r²SCAN+rVV10 predicts that K₂SrPaTe₄ [P2/m, monoclinic] has a net magnetization of 0.039 T. r²SCAN+rVV10 predicts that La₂FeCo [R3m, rhombohedral] has a net magnetization of 0.38 T and a degree of spin polarisation at the Fermi energy of 42 %. r²SCAN+U predicts that Y₄NiCr₃O₁₂ [P1̄, triclinic] has a net magnetization of 0.21 T. r2SCAN gives Ni₂Rh₄Zn [C2/m, monoclinic] a net magnetization of 0.47 T and a degree of spin polarisation at the Fermi energy of 2 %.